Calculated properties

- CuPAsN (I2<sub>1</sub>2<sub>1</sub>2<sub>1</sub>, No. 24): DFT-PBEsol E<sub>form</sub> 0.08 eV per atom
- AgCsAl<sub>2</sub>O<sub>4</sub> (P-6m2, No. 187): DFT-PBEsol E<sub>form</sub> -1.91 eV per atom
- CdRh<sub>7</sub> (Fm-3m, No. 225): AM05 average DOS within approximately ±0.2 eV of the Fermi level 1.216 states/eV per atom
- In<sub>2</sub>Sr<sub>3</sub>O<sub>6</sub> (I4/mmm, No. 139): DFT-r2SCAN length of lattice vector a 4.126 Å, c-axis lattice parameter 20.43 Å, mass per unit volume 5.617 g/cc, nearest-neighbor distance averaged over all atoms 2.187 Å, d<sub>min</sub>(O–first shell) 2.070 Å, longest O–X distance (X = first-shell neighbor) 2.102 Å
- WAu5 (P-62m), -1.2% biaxial strain in the (0001) plane: DFT-r2SCAN length of lattice vector a 4.909 Å, c-axis lattice parameter 4.855 Å, mass per unit volume 19.16 g/cc, nearest-neighbor distance averaged over all atoms 2.781 Å, d<sub>min</sub>(Au–first shell) 2.728 Å, longest Au–X distance (X = first-shell neighbor) 2.945 Å
- RbFeCl3 (Pm-3m), -1.5% uniaxial strain along [001]: DFT-PBEsol average volume per atom 22.8 Å³ per atom
- Ag2AuSb4 (C2/m), +1% biaxial strain in the (001) plane: HISS average DOS within approximately ±0.2 eV of the Fermi level 0.400 states/eV per atom
- ordered Mg<sub>0.375</sub>Zn<sub>0.625</sub>S<sub>0.75</sub>Te<sub>0.25</sub> (P3m1, No. 156): vdW-DF2 harmonic mean of the directional hole effective masses 0.305 m0